PBEsol on HSE06 geometries predicts that Re(Al) in AlN (+2 charge state, spin-1, near-C_3v symmetry) has a total aluminum spin population of 0.17 electrons, a total nitrogen spin population of 0.56 electrons and a total rhenium spin population of 1.27 electrons.